formula & space group & case & functional & remark & result \\
\hline
cubic CoNbSi & #216 & - & DFT (r2SCAN) & - & reciprocal of the direction-averaged inverse hole effective mass 0.553 mₑ; G_Hill 117.8 GPa; Young's modulus E in the Hill approximation 297.3 GPa; single-crystal elastic constant C11 367.0 GPa; single-crystal elastic constant C12 128.9 GPa; single-crystal elastic constant C44 117.0 GPa \\
Ba2MgCu3Sb4 & P-4m2 & - & DFT-LDA & - & mean density of states in a window of roughly ±0.4 eV centred on EF 0.184 states/eV per atom \\
orthorhombic CoScBC & #25 & 2 + 2 superlattice & rVV10 & - & mean density of states in a window of roughly ±0.4 eV centred on EF 0.582 states/eV per atom \\
HfNb2 & Cmcm & - & BEEF-vdW & doubtful: it includes the strain energy of another functional's geometry & formation energy from the elements 0.06 eV per atom \\